DFT results

According to DFT-r2SCAN, SnPr<sub>2</sub>S<sub>5</sub> [Pbam] has a formation energy from the elements of -1.70 eV/atom.
At the DFT-r2SCAN level, AlIr<sub>3</sub>Ca<sub>2</sub> [R-3m] shows a formation energy from the elements of -0.64 eV/atom.
At the r2SCAN+rVV10 level, CmWO<sub>3</sub>N [P-1] shows a formation energy from the elements of -2.49 eV/atom.
At the DFT-PBE level, MnSbS<sub>2</sub>Cl [Pnma] shows a formation energy from the elements of -0.59 eV/atom.
According to DFT-r2SCAN, double perovskite NiSr<sub>2</sub>TeO<sub>6</sub> [C2/m] has a formation energy from the elements of -2.14 eV/atom.
At the DFT-r2SCAN level, In<sub>4</sub>Pt<sub>4</sub>Y [P6<sub>3</sub>/mmc] shows a formation energy from the elements of -0.82 eV/atom.
At the DFT-r2SCAN level, SrCsF<sub>3</sub> [Pnma] shows a formation energy from the elements of -3.67 eV/atom.
According to r2SCAN+U, WCoMg<sub>2</sub>O<sub>6</sub> [R3] has a formation energy from the elements of -2.39 eV/atom.